First-principles data

r²SCAN predicts that W2Rh9Zn (P4/mmm) has a nearest neighbours (W–Rh) of 2.61 Å, a nearest neighbours (Rh–Rh) of 2.68 Å and a nearest neighbours (Rh–Zn) of 2.71 Å.
r²SCAN gives cubic PdP₂ (Pa3̄) an energy of formation of -0.44 eV/atom.